DFT results

crystal & system & method & remark & binding energy (positive if bound) relative to a free NH radical, charge 0 before and after [eV] \\
\hline
regular As-As bond with added NH near the interface of Al2O3 on As-terminated GaAs(001) & interface 1 (Al$_{2}$O$_{3}$ on the upper As-terminated GaAs(001) face), 1.0 Å into the GaAs & HSE06 & one site in one model; a lower structure may be missing; the passivant doesn't stay bonded at the defect; the defect moves or rebonds away from this site; not checked against measurements & 3.45 \\